Computed values

Formula, Symmetry, Case, Theory, Remark, Result
orthorhombic ZnSiN2, Pna21, -1% uniaxial strain along [001], DFT-PBEsol, -, longest Zn bond length in the first coordination shell 2.041 angstrom; mean transverse normal strain 0.215 %
RbOH, P21/m, -, DFT-HSE06, -, calculated band-gap energy 5.0 eV
MnRh, Pm-3m, -, DFT (LDA), -, net spin moment 2.0 μB/atom
magnesium aluminum tantalum oxide Mg2AlTaO6, "Fm-3m, No. 225", -, DFT-PBE, without LO-TO splitting, highest optical phonon frequency at Γ 935 cm⁻¹
GaAl2PAs2, "P3m1, No. 156", -, DFT-PBEsol, -, static dielectric constant ε_0 12
ordered Sn0.75Ge0.25O2, "I-42m, No. 121", -, DFT-PBE, -, atomic volume 11 Å3/atom
intermetallic HgIn, "R-3m, No. 166", (0001) in-plane biaxial strain of +1.2%, LDA+SOC, -, density of states N(E) averaged over approximately E_F ± 0.2 eV 0.447 states/eV per atom; mean magnitude of the group velocity on the Fermi surface 11.99 10⁵ m/s
ordered W0.125Mo0.875, "P2/m, No. 10", "+2.4% (100) biaxial strain, out-of-plane dimension fixed", EAM (force field), -, E(ε) − E(0) 33.24 meV/atom; mean in-plane stress σ_∥ (positive = tensile) 13.35 GPa